Calculated properties

Q: What does BEEF-vdW on rescaled rev-vdW-DF2 geometries give for C in place of one Al atom in the top plane of the Al/Rh-terminated RhAl(110) surface (C relaxes off the site) (remark: the same calculation in rev-vdW-DF2 missed its lab check on pure metals)?
A: The substitution energy (C taken from gaseous CH4 minus 2 H2, Al returned to solid Al) is 5.35 eV and the segregation energy (from the like site 4.3 Å deep, negative if this site is favored) is -1.11 eV.

Task: estimate the ωB97M-V/SMD//B3LYP-D4 result for neutral aqueous hydrolysis of Si(OH)₃–GeH₃ (a cluster mimicking SiGe) at the Si–Ge bond (associative route in pure H₂O, 3 explicit waters in addition to the reactants) (remark: this method missed its lab check; in ωB97M-V/SMD it lies below a neighboring minimum, so is no barrier from that side).
Answer: Gibbs energy of the first transition state relative to the separated reactants (Si-O forms, 25 °C) 53.4 kJ/mol and Gibbs energy of the third transition state relative to the separated reactants (H transfer, 25 °C) 41.2 kJ/mol

Q: What does r²SCAN-D4//ωB97X-D3(BJ) give for the gas-phase dissociative ionization e⁻ + Rh(allyl)(CO)2 → Rh(allyl)(CO)⁺ + CO + 2 e⁻ (remark: not checked against measurements)?
A: The thermochemical threshold energy at 0 K is 9.70 eV.

Task: estimate the r²SCAN+rVV10 result for polar orthorhombic HfO₂ (space group Pca2_1) with compensating V_O on 1.56% of O sites and Y on 6.25% of cation sites, the dopants filling adjacent cation planes normal to the b axis in turn (unstrained Hf₃₀Y₂O₆₃ supercell) (remark: not checked against measurements).
Answer: calculated band gap (counting any defect levels) 3.89 eV

Task: estimate the PBEsol ΔSCF on r²SCAN+rVV10 geometries result for an O atom (bonded to C and Hf; one of 2 alike) of intact adsorbed Hf(OMe)4 on Mo(110), with half a layer of O in threefold hollows (2×1) (coverage 0.89 per nm²) (remark: not checked against measurements; the hole is probably overscreened in this small cell).
Answer: core-level O 1s binding-energy shift (relative to O bonded to C and Hf in gaseous Hf(OMe)4, after adding the adsorbate-free surface's work function) -0.38 eV

Task: estimate the transition-state theory on HSE06-D3(BJ)//r²SCAN+rVV10 (no better than guessing on published processes) result for the initial uptake of GeH4 with no inhibitor on pristine p(2×2) Ge(100) with tilted dimers versus an amorphous SiO₂ surface with a coverage of 4.1 OH per nm² (precursor partial pressure 10 Pa) (remark: r2SCAN+rVV10 missed its lab check on sticking probabilities; first steps on ideal surfaces, not a film's selectivity; one patch of a glass that a learned potential made; the limits are for a further step that takes 1 s or no time; the reference surface relaxed to a lower form; the slab has a lower form; this approach missed its lab check on selectivity; uptake on bare Ge may be too low).
Answer: lower limit of log10 of the uptake rate on bare Ge over that on SiO2 (500 °C) 7.1, lower limit of log10 of the uptake rate on bare Ge over that on SiO2 (600 °C) 4.9, upper limit of log10 of the uptake rate on bare Ge over that on SiO2 (500 °C) 8.5 and upper limit of log10 of the uptake rate on bare Ge over that on SiO2 (600 °C) 7.6

Q: What does r²SCAN+rVV10 give for the reaction O-H* + SiMe3(NC4H8) → O-SiMe2(NC4H8)* + CH4 (first ligand exchange) on amorphous SiO₂ surface with an OH density of 4.1 nm⁻² (A = 1.45 nm² per surface cell) (remark: this method missed its lab check on barriers; a barrierless path may exist; one patch of a glass that a learned potential made; the reference surface relaxed to a lower form)?
A: The activation barrier (from the adsorbed state) is 1.59 eV, the transition-state energy (relative to the separated reactants) is 0.45 eV and the reverse barrier (from the adsorbed products) is 2.39 eV.

Q: What does r²SCAN with semicore states give for an In atom (bonded to 7 O at 2.05 to 2.42 Å) in amorphous In-Ga oxide (In:Ga = 1:1) (defect-free, quenched sample 1) (remark: such values missed their lab check, which had only other elements; a learned potential made the glass)?
A: The quadrupole coupling C_Q of ¹¹⁵In is -338 MHz.